Simulation summary

| compound | space group | theory | electron effective mass m_n* (density of states) [m_0] | electron effective density of states (Nc) at room temperature [cm⁻³] | energy distance from the lowest conduction band to the next [eV] | hole mass [m_0] | m_dh* [m_0] | valence-band effective DOS at room temperature [cm⁻³] |
|---|---|---|---|---|---|---|---|---|
| Na2PbTeSe | Cmcm | r²SCAN+rVV10 | 0.37 | 5.6e+18 | 0.04 | 0.23 | 0.76 | 1.7e+19 |